First-principles data

| compound | symmetry | lab value | method | enthalpy of formation [eV per atom] |
|---|---|---|---|---|
| CoTaSi | Pnma, orthorhombic | - | r2SCAN | -0.67 |
| CoAs | P63/mmc | CoAs (Pnma): formation enthalpy -40.6 kJ/mol (298.15 K) | r2SCAN | -0.17 |
| WLaN3 | Pna21, orthorhombic | - | HSE06 | -1.02 |
| Ti4O5 | Im-3m | - | r2SCAN | -2.94 |
| InTi2P3O12 | R-3c, rhombohedral | - | HSE06 | -2.55 |
| ordered Cs0.5Rb0.5InS2 | C2/c, monoclinic | - | r2SCAN | -1.19 |
| Sc3O | P-3m1, trigonal | - | r2SCAN | -1.54 |
| TaLaSiO6 | P312, trigonal | - | r2SCAN | -3.25 |
| NiCo3Ge4 | R3, rhombohedral | - | r2SCAN | -0.04 |
| Ti3LiS6 | P-3m1, trigonal | - | r2SCAN+rVV10 | -1.58 |
| GaO | Pbca, orthorhombic | - | r2SCAN | -1.77 |
| BeSr4Sb2Te2 | P42/mmc, tetragonal | - | r2SCAN+rVV10 | -1.39 |
| NbNaF6 | R-3, rhombohedral | - | r2SCAN | -3.36 |
| RhRu7Ge12 | P21212, orthorhombic | - | r2SCAN | -0.32 |
| antiperovskite AuCa3N | - | - | r2SCAN+rVV10 | -0.85 |
| Mo3FeCoNiSr4Ba2O18 | P3, trigonal | - | r2SCAN | -2.54 |
| TlGa19As20 | I-4 | - | r2SCANh | -0.45 |
| NaThIr3Si3 | P4/nmm | - | r2SCAN+rVV10 | -0.91 |
| ScHf2Ge4VSe12 | P312, trigonal | - | r2SCAN+rVV10 | -0.86 |
| TaSbO4 | C2/c, monoclinic | - | r2SCAN | -2.42 |
| ordered Cs0.5Li0.5Al2SbTe2 | I-4m2, tetragonal | - | optB86b-vdW | -0.55 |
| Ga24Au9La4 | C2/m, monoclinic | - | PBEsol | -0.43 |
| ordered Ba0.5Sr0.5AlGeN3 | P21, monoclinic | - | HSE06 | -0.87 |
| cubic HfO2 | - | HfO2 (monoclinic, P21/c): formation enthalpy -1144.7 kJ/mol (298 K) | r2SCAN | -3.72 |